Computed values

r2SCAN meta-GGA run on Ca₃Mg₄Y₂(10-11) surface [P-3m1], 12.9 Å film finished: average nearest-neighbor distance ⟨dNN⟩ = 3.281 Å, film thickness (nucleus to nucleus) = 12.37 Å, minimum interatomic distance = 3.088 Å
r2SCAN+rVV10 run on Hf₃SnO₈ [C2/m], neutral oxygen monovacancy (V_O) (site 2 of 3), 36-atom cell, from the pure elements finished: E_f = 5.15 eV
r2SCAN+rVV10 run on YNbSn(100) surface [P4/nmm], 4.2 Å film finished: E_surf = 1.72 J/m2
DFT (PBEsol) run on FeCo₂PtNi₄ [P4mm], neutral nickel-on-platinum antisite defect (Ni_Pt), 32-atom cell finished: density of electronic states g(E) within roughly 0.4 eV on either side of the Fermi level = 1.097 states/eV per atom, spin polarization near the Fermi level = -52.42 %, total spin moment ms of the cell = 36.32 μB, maximum local spin moment = 2.791 μB
r2SCAN-L run on Zr₂TiN₂ [C2/m] (remark: doubtful: it includes the strain energy of another functional's geometry) finished: E_f = -1.59 eV/atom
HSE06 hybrid DFT run on Ba2Ca2P2O [I4/mmm] finished: E_f = -1.78 eV/atom
PET-MAD-S 1.6 (machine-learned potential) run on NaPdTl₂F₆(100) surface [I4/mmm], 11.9 Å film finished: E_surf = 0.39 J/m2
r2SCAN meta-GGA run on Fe₄Rh₅Cu(101) surface [P4/mmm], 5.8 Å film finished: E_surf = 2.47 J/m2